Calculated properties

With ωB97M-V/SMD//B3LYP-D4, we obtain for the aqueous-phase hydrolysis of the Ge-O linkage by H₃O⁺ in the Ge(OGeH₃)(OH)₂-OGeH₃ cluster representing GeO₂ (microsolvated by 3 extra waters, 1 mol/L etchant, associative route) (remark: this method missed its lab check; the change with temperature is unreliable; probably too high, as the hydronium must stay beside the bond) a Gibbs energy barrier at 80 °C (largest rise from the reactants or any minimum reached first) of 59.9 kJ/mol, a log10 of the Eyring rate per bond in s⁻¹ (80 °C, 1 mol/L of etchant) of 4.0, a Gibbs energy barrier at 160 °C (largest rise from the reactants or any minimum reached first) of 78.2 kJ/mol and a log10 of the Eyring rate per bond in s⁻¹ (160 °C, 1 mol/L of etchant) of 3.5.
With r2SCAN with half a core hole, we obtain for an O atom (neighbours Zn at 1.98 Å (which has 5 O), Zn at 2.03 Å (4 O), In at 2.18 Å (6 O), In at 2.25 Å (6 O)) in a-In–Ga–Zn–O with cation ratio In:Ga:Zn = 5:1:6 (sample 7, generated by quenching, no defect introduced, smeared by 1 eV, energy axis anchored to the peak position measured for ZnO) (remark: not checked against measurements; a learned potential made the glass) a peak cross-section of the O K-edge absorption (1st of 3 peaks) of 1.28 Mb, a peak cross-section of the O K-edge absorption (2nd of 3 peaks) of 0.99 Mb and a peak cross-section of the O K-edge absorption (3rd of 3 peaks) of 0.58 Mb.
Calculations on a Hf atom (in C12H33HfN4; bonded to 4 N, and to O of the surface) of reacted Hf(NEtMe)4 (turned into C12H33HfN4 (with H from the slab, on O)) on (0001) face of beta-Si₃N₄ bearing 6.0 OH and 6.0 NH species per square nanometre (areal coverage of 0.67 per square nanometer) with r2SCAN ΔSCF on r2SCAN+rVV10 geometries (remark: its lab check passed, but had no case like this; the surface is metastable, as it has a lower form; its calibration, in a metal, may not carry over; other products may be lower; less sure for a transition metal in a compound) yield a core-level Hf 4f7/2 binding energy (from the vacuum level of the adsorbate-free surface, calibrated to one measured line) of 21.37 eV.
Calculations on SiCl4 adsorbed on Si-terminated CoSi2(111) precovered with 3.4 (EtCp) per nm² (1.49 nm² cell) with optB88-vdW//rev-vdW-DF2 (remark: the same calculation in rev-vdW-DF2 missed its lab check on clean surfaces; the layer has a lower arrangement that the search missed; the clean surface's cell may differ in width) yield a change in adsorption energy from the clean surface (positive if weaker) of -0.03 eV.
With PBEsol on HSE06 geometries, we obtain for C on O's site next to interstitial Cu in alpha-quartz SiO2 [P3221] (charge +2, spin 1/2, about C1 symmetry, nucleus: Si with 3 O at 1.59 to 1.60 Å and 1 C at 1.85 Å, 1.85 Å from the atom with the most spin) (remark: may be spin-contaminated) a net spin on the atom (in its Voronoi cell) of 0.014 electrons.
With PBEsol, we obtain for the band of the Si-H stretch of SiH bonded to three Si (one mode per cell) at the reacting site after the step BH3(g) → BH2* + H* (at neighbouring atoms of two dimers in one row (bare Si and bare Si)) on otherwise H-terminated Si(001)-2×1 (A_cell = 2.4 nm²) (remark: the product may have lower forms) a mean length of the stretching bonds of 1.501 Å.
Calculations on a vacuum-separated HfO₂ (010) slab containing 6 cation planes and constructed from the non-centrosymmetric orthorhombic structure (space group Pca2_1) (polar axis c, 2×1 cell, bare, doped with 1 Si for Hf per 53 Å² cell, dopants in the outermost cation layer at the face with the higher vacuum level before doping) with r2SCAN+rVV10 (remark: not checked against measurements) yield a mean effective coordination number of Si of 3.9, a mean bond length of Si of 1.639 Å, a mean Bader charge of Si of 3.21 e and a mean change in the bond vectors far from the dopants of 0.01 Å.
Calculations on solid Hf(C16H34N2O2)2 (C16H34N2O2 has SMILES CN(CCN(C)CC([O-])C(C)(C)C)CC([O-])C(C)(C)C) (molecular crystal, space group P-1, 2 formula units per primitive cell, hypothetical packing copied from the Zr analogue, an ordered model of a disordered crystal) with rev-vdW-DF2 (remark: this method missed its lab check on differences between like compounds; this functional's sublimation energies depend on the pseudopotentials) yield a static sublimation energy (no vibrations) of 161.9 kJ/mol, a sublimation enthalpy at 298 K (estimated as the static energy minus 2RT) of 157.0 kJ/mol, an energy to separate the crystal into unrelaxed molecules of 166.5 kJ/mol and an energy change of a free molecule on relaxing from its shape in the crystal of -4.5 kJ/mol.
Calculations on a Hᵢ-La_Zr pair in hafnium zirconate (HfZrO₄) [Pc, no. 7] (atomically ordered alloy, global-minimum geometry for each charge state q) with r2SCAN (remark: not checked against measurements) yield a relaxation volume (charge -2, Fermi level at the valence band top) of 15.7 Å³, a relaxation volume (charge -2, Fermi level at the conduction band bottom) of 11.5 Å³, a slope of the formation energy with tensile biaxial strain in the (001) plane (charge -2, Fermi level at the valence band top) of -180 meV/% and a slope of the formation energy with tensile strain under uniaxial stress along [100] (charge -2, Fermi level at the valence band top) of -20 meV/%.
With r2SCAN+rVV10, we obtain for a shorted capacitor of polar (Pca21) HfO2 (111) between Ru(0001) electrodes (6 cation planes thick, hcp Ru strained to fit the film, abrupt single-domain model, polarization counted from cubic fluorite, with 1/2 F added for each outermost cation at its top interface, polarized away from the top interface) (remark: not checked against measurements; includes any change in the interface's reconstruction) an energy change from the stoichiometric interface (relative to F2 at 0 K, uncorrected) of -3.38 eV per F added.
Calculations on an O atom (bonded to 3 Ga; 3.84 Å from the defect) at interstitial H (charge +1; as a hydroxyl; nearest metals In at 2.4 Å, Ga at 2.4 Å, Ga at 2.5 Å, In at 2.6 Å and In at 3.8 Å) in amorphous In-Ga oxide (In:Ga = 1:1) with HSE06 on r2SCAN geometries (remark: such values missed their lab check; a learned potential made the glass) yield a quadrupole coupling C_Q of ¹⁷O of 7.06 MHz.
With r2SCAN, we obtain for an ordered alloy with Sn substituting for 1 of 8 Ge atoms in germanium (Ge) [Fd-3m, no. 227] (charge-neutral Ge₇Sn cell with P-43m symmetry, sheared on the (111) plane in the [11-2] direction, remaining stresses relaxed to zero) (remark: not checked against measurements; earlier instabilities weren't tested) an ideal shear strength (first peak of the true stress) of 5.25 GPa, an engineering shear strain at the peak stress of 28 % and a change in the ideal shear strength from the pure host's of -15.5 %.
Calculations on a Ta_Hf-La_Hf pair in monoclinic hafnium(IV) oxide (charge -1, spin 1/2, about C1 symmetry, nucleus: O with 1 Hf at 2.01 Å, 1 Ta at 2.02 Å and 1 La at 2.40 Å, 2.02 Å from the atom with the most spin) with HSE06 yield a principal ¹⁷O hyperfine value (smallest in size) of -2.96 MHz, a principal ¹⁷O hyperfine value (middle in size) of 8.05 MHz, a principal ¹⁷O hyperfine value (largest in size) of 8.95 MHz and a core-polarization part of the isotropic ¹⁷O hyperfine coupling of 1.03 MHz.
With r2SCAN, we obtain for an O atom (bonded to 2 In and 1 Ga; 3.57 Å from the defect) at interstitial H (charge +1; as a hydroxyl; nearest metals In at 2.5 Å, In at 2.6 Å, In at 2.6 Å, In at 2.7 Å and In at 3.2 Å) in amorphous In-Ga-Zn oxide (In:Ga:Zn = 10:1:1) (remark: not checked against measurements; a learned potential made the glass; without the cell's charged background, about 0.2 eV higher per unit of positive charge; with the core hole its sign may differ) an initial-state O 1s binding-energy shift (relative to its element's mean in the defect-free film) of 0.30 eV and an initial-state O 1s binding-energy shift (relative to the same atom without the defect) of 0.28 eV.
Calculations on the surface reaction Al(CH₃CH(CH₂)CH₃)3(ads) + RuCl₂(CO)₃(ads) → Al(CH₃CH(CH₂)CH₃)3Cl(ads) + RuCl(CO)₃(ads) on Al/Ru-terminated RuAl(110) with harmonic transition-state theory on r2SCAN+rVV10//rev-vdW-DF2 (remark: the same calculation in rev-vdW-DF2 missed its lab check on barriers; close to its periodic image, so may depend on the cell's size; a much lower path may exist; only an estimate, as no saddle converged; the slab's lower magnetic state isn't used) yield a log10 of the forward rate constant in s⁻¹ (200 °C, per site at unit coverages) of -24.5, a log10 of the forward rate constant in s⁻¹ (300 °C, per site at unit coverages) of -17.8, a log10 of the forward rate constant in s⁻¹ (400 °C, per site at unit coverages) of -13.1 and a log10 of the backward rate constant in s⁻¹ (300 °C, per site at unit coverages) of -15.3.
With r2SCAN+rVV10, we obtain for the reaction O-H* + ZrCl4 → O-ZrCl3* + HCl (first ligand exchange) on hydroxylated bixbyite In₂O₃(111) with 3.4 bridging OH nm⁻² (lateral cell size 1.78 nm²) (remark: this method missed its lab check on barriers; no saddle was found) an activation barrier (from the adsorbed state) of 2.15 eV.
Calculations on C on O's site in α-Al2O3 [R-3c] (net spin 1 μB at charge +5 and 0 μB at charge +4, in a metastable form at charge +4) with r2SCAN (remark: it has rearranged away from the named sites; one charge is never the lowest (negative U); the same atoms are lower as another defect; an unsure charge correction; one charge would lose its carrier to a band; from an extrapolated curve; such barriers missed their lab check, and real ones can be far lower) yield a Marcus capture barrier (hole capture at charge +4) of 0.59 eV.
Calculations on Cuᵢ in monoclinic gallium sesquioxide (q = +1) with r2SCAN + T-matrix (remark: not checked against measurements; the defect's scattering is probably a little low; a charged defect's resonance can depend on the cell's size) yield a lowest resonant phonon-scattering frequency (sharp or broad, from the scattering phase shifts) of 1.9 THz.
Calculations on Auᵢ in cubic boron nitride (BN) [F-43m, no. 216] (chemical potentials referenced to the elemental phases) with HSE06 (remark: a lower state may be missing; the guest may have taken a host atom's site; not checked against measurements) yield a formation energy with Fermi level at valence band top (charge +2) of 16.85 eV.
With HSE06 ΔSCF on r2SCAN geometries, we obtain for an O atom (neighbours Ga at 1.86 Å (which has 4 O), Zn at 1.96 Å (2 O), Zn at 1.98 Å (5 O); 3.47 Å from the defect) at an O vacancy holding one H (charge -1; as H on metal; the missing O was bonded to 2 Ga and 1 Zn; nearest metals Ga at 1.4 Å, Zn at 1.8 Å, Ga at 2.2 Å, Ga at 3.1 Å and Ga at 3.2 Å) in amorphous Ga-Zn oxide (Ga:Zn = 2:1) (remark: not checked against measurements; a learned potential made the glass; metals trap two of the electrons; without the cell's charged background, about 0.2 eV higher per unit of positive charge) a core-level O 1s binding-energy shift (relative to its element's mean in the defect-free film) of -0.57 eV.
Calculations on Ca on Al's site next to Zr on Al's site in wurtzite AlN [P63mc] (in its lowest form at each charge) with r2SCAN (remark: not checked against measurements) yield a lowest principal value of the elastic dipole (positive if it expands the crystal) (charge +1, Fermi level at the valence band top) of 24.2 eV, a middle principal value of the elastic dipole (positive if it expands the crystal) (charge +1, Fermi level at the valence band top) of 25.6 eV and a highest principal value of the elastic dipole (positive if it expands the crystal) (charge +1, Fermi level at the valence band top) of 29.5 eV.
With DD-PBE0 on HSE06 geometries, we obtain for Ag_Ti in antiferrodistortive strontium titanium trioxide (charge -1, spin 1, about C1 symmetry, nucleus: Ti with 6 O at 1.88 to 2.04 Å, 3.94 Å from the atom with the most spin) (remark: hardly checked against measurements for such a metal; some of the distortion may be the host's own) an isotropic ⁴⁷Ti hyperfine coupling a of -5.15 MHz and an axial ⁴⁷Ti hyperfine coupling b (A∥ = a + 2b) of -1.17 MHz.
With r2SCAN, we obtain for Sr on Zn's site in zinc-blende ZnS [F-43m] a Bader charge of the Sr atom (defect charge 0) of 1.48 e.
Calculations on the reaction Si3H8* → SiH3SiH2SiH2* + H* on Si-terminated NbSi2(10-12) precovered with 5.2 I per nm² (1.53 nm² cell) with r2SCAN+rVV10//rev-vdW-DF2 (remark: the same calculation in rev-vdW-DF2 missed its lab check on clean surfaces' barriers; an adsorbed state may be short-lived; the surface itself rearranges; the layer rearranges into a higher form than its reference, and a lower one may exist; no saddle, as the path falls straight to the products) yield an energy of the proposed path's top above the adsorbed reactant of 0.06 eV.
Calculations on Ti at the Σ3 (112)[1-10] symmetric tilt grain boundary (coherent twin) in bcc W (substituting for W, 2.71 solute atoms per nm²) with r2SCAN + Landauer transport (remark: this method missed its lab check on pure metals' clean boundaries; the solute hardly binds there; the solute's site lies off the boundary plane; may not be converged) yield a specific resistance added to the clean boundary's of 0.149 fΩ m², a specific resistance of 1.14 fΩ m², a mean electron reflection probability of 48.9 % and a Landauer conductance per area of 0.4276 ×10¹⁵ S/m².
With HSE06 on r2SCAN geometries, we obtain for an O atom (bonded to 2 Ga and 1 Zn; to 1 In and 2 Ga without the defect; 3.48 Å from the defect) at interstitial H (charge -1; as a hydroxyl; nearest metals Zn at 2.5 Å, In at 2.5 Å, Zn at 2.5 Å, In at 2.6 Å and Zn at 2.6 Å) in a-InGaZnO₄ (cooling rate 3 K/ps) (remark: such values missed their lab check; a learned potential made the glass; it may ionize in a larger cell; metals trap two of the electrons, and in HSE06 such forms are almost never as stable as charge +1; includes a lasting rearrangement of the glass) a quadrupole coupling C_Q of ¹⁷O of 5.48 MHz.
With r2SCAN+rVV10//rev-vdW-DF2, we obtain for the reaction SiHI3* → SiI3* + H* on Mo/Si-terminated tetragonal MoSi2(110) (remark: the same calculation in rev-vdW-DF2 missed its lab check; it probably has a faster way to split) an activation barrier from the adsorbed reactant of 0.66 eV and an energy of the transition state relative to the gas-phase reactant of -2.33 eV.
With HSE06, we obtain for a Hᵢ-V_Si pair in 4H-carborundum (charge-state-specific ground-state geometry) (remark: the spin is unsure; not checked against measurements) a relaxation volume (charge -1, Fermi level at the valence band top) of 3.0 Å³, a relaxation volume (charge -1, Fermi level at the conduction band bottom) of 2.6 Å³, a slope of the formation energy with tensile biaxial strain in the (001) plane (charge -1, Fermi level at the valence band top) of -13 meV/% and a slope of the formation energy with tensile strain under uniaxial stress along [100] (charge -1, Fermi level at the valence band top) of -5 meV/%.
With r2SCAN+rVV10, we obtain for the reaction Zr(NMe2)* + F* + Ga(NMe2)3(g) → Zr(NMe2)2* + GaF(NMe2)2(g) at a top Zr atom (originally bonded to 6 F) on amorphous ZrF₄ model (A = 1.39 nm² per surface cell) (remark: not checked against measurements; a state may be metastable; one site of one small amorphous model) a reaction energy of the ligand's uptake of 0.42 eV.
Calculations on the band of the rock of CH3 bonded to N (mixed with the antisymmetric deformation of CH3 bonded to N; the higher in wavenumber of 2 such; 4 modes per cell) at the reacting site after the step Ti(NMe2)4 → Ti(NMe2)3* + NMe2* on Ru(0001)-(2×2)-O (hcp hollow, 1/4 ML) (A_cell = 1.0 nm²) with PBEsol (remark: not checked against measurements; the product may have lower forms) yield an infrared intensity (per cell, field normal to the surface) of 12 km/mol.
Calculations on an O atom (bonded to 3 In; 2.78 Å from the defect) at an O vacancy holding one H (charge +1; as H on metal; the missing O was bonded to 3 In; nearest metals In at 2.1 Å, In at 2.2 Å, In at 2.9 Å, In at 3.7 Å and In at 3.7 Å) in a-In–Ga–Zn–O with cation ratio In:Ga:Zn = 4:1:1 with r2SCAN (remark: not checked against measurements; a learned potential made the glass; without the cell's charged background, about 0.2 eV higher per unit of positive charge; with the core hole its sign may differ) yield an initial-state O 1s binding-energy shift (relative to its element's mean in the defect-free film) of -0.26 eV and an initial-state O 1s binding-energy shift (relative to the same atom without the defect) of 0.30 eV.
Calculations on N in-diffusion at Ir(211) (stepped surface) (weakest-bound N_ads of 7 per cell (9.6 atoms nm⁻²), starting in the first 2.15 Å below the surface and ending 2.15–4.3 Å below it, both at minimum-energy sites, coadsorbates staying on the surface) with RPBE on rescaled rev-vdW-DF2 geometries (remark: not checked against measurements) yield an overall barrier (without zero-point energy) of 1.67 eV.